monoclinic hafnium(IV) oxide, carbon-niobium pair (C_O–Nb_Hf), charge +2, spin 1/2, on the O site with 3 Hf at a mean 2.08 Å, about C1 symmetry, nucleus: Hf with 7 O at 2.04 to 2.29 Å, 3.06 Å from the atom with the most spin by r2SCAN on HSE06 geometries (remark: hardly checked against measurements for such a metal; the isotropic part lacks core polarization) -> isotropic hyperfine coupling constant of ¹⁷⁷Hf 16.0 MHz, ¹⁷⁷Hf dipolar HFC A_dip (A∥ = A_iso + 2A_dip) 1.03 MHz